- Y<sub>3</sub>Ag<sub>3</sub>Si<sub>2</sub>Ge (P31m, no. 157), arsenic atom occupying a silicon lattice site, 1 out of 6: HSEsol mean density of states in a window of roughly ±0.4 eV centred on E<sub>F</sub> 0.154 states/eV per atom
- Mg<sub>3</sub>RuZn<sub>8</sub> (P3m1, no. 156), neutral missing zinc atom (site 1 of 4), 36-atom supercell: DFT (PBEsol) mean density of states in a window of roughly ±0.4 eV centred on E<sub>F</sub> 0.283 states/eV per atom
- CdHg4Se3Te2 (Imm2): PET-OMat-S (machine-learned potential) G<sub>Hill</sub> 13.97 GPa, VRH Young's modulus 37.24 GPa, Poisson's ratio ν<sub>H</sub> in the Hill approximation 0.333, longitudinal wave speed c<sub>L</sub> in a polycrystal 2.811 km s⁻¹, speed of sound (shear waves, polycrystal) 1.406 km s⁻¹, Θ<sub>D</sub> (elastic) 146.3 K
- Ta<sub>3</sub>V<sub>2</sub>S<sub>8</sub> (C2/m, no. 12): HSE06 hybrid DFT magnetic moment 0.23 μ_B/atom
- cubic CaSiO<sub>3</sub> perovskite, strontium atom occupying a calcium lattice site, dopant: Sr, 7.14%: HSE06 hybrid DFT computed widest gap in the density of states around E<sub>F</sub> 5.818 eV, computed ε(lowest unoccupied) − ε(highest occupied) 5.818 eV
- IrPTe (Pmn2<sub>1</sub>, no. 31), (010) face, t<sub>film</sub> = 4.9 Å: r2SCAN meta-GGA γ<sub>surf</sub> 1.29 J/m²
- MoCuAl4 (P4/mmm), Co substituting for Cu, 1 in 4: DFT-LDA ΔE<sub>sub</sub> -0.20 eV
- LaRhAsO (P4/nmm, no. 129), silicon atom occupying an arsenic lattice site, 1 out of 8: HSE06 hybrid DFT mean density of states in a window of roughly ±0.4 eV centred on E<sub>F</sub> 0.299 states/eV per atom